Crystal	Space group	Functional	Remark	Formation enthalpy [eV/atom]	experiment
InZnNO	Pmc2_1, No. 26	DFT-PBEsol	-	-0.72	-
Y3LuZn4P4O4	Pm	vdW-DF2	doubtful: it includes the strain energy of another functional's geometry	-2.00	-
ZrTi2N3	C2/m	MACE-MPA-0 (machine-learned potential)	-	-1.71	-
KRhSe2	R-3m	DFT-r2SCAN	-	-0.87	-
AgCl (silver chloride)	P4_2/mnm, No. 136	DFT (LDA)	-	-0.45	AgCl (cubic, Fm-3m): formation enthalpy -127 kJ/mol (298 K)
InPtSr	P2_13, No. 198	DFT-HSE06	doubtful: it includes the strain energy of another functional's geometry	-0.77	-
AgRhMg6	I4/mmm, No. 139	r2SCAN+SOC	doubtful: it includes the strain energy of another functional's geometry	-0.20	-
Sc3Zr5Si	Fmm2, No. 42	rVV10	doubtful: it includes the strain energy of another functional's geometry	-0.11	-